Computed values

| formula | symmetry | case | theory | remark | volume per atom [Å3/atom] |
|---|---|---|---|---|---|
| NbMoTi2O8 | C222, orthorhombic | -4.5% biaxial strain in the (001) plane | PET-OMat-S (machine-learned potential) | - | 12 |
| Ti6CrWFe4 | I4/mmm | - | PET-OMat-S (machine-learned potential) | - | 14 |
| TiZr2N | Immm, orthorhombic | - | r²SCAN | - | 17 |
| Mo4Rh8Co3Ni | Cm, monoclinic | +2% biaxial strain in the (010) plane | r²SCAN | doubtful | 14 |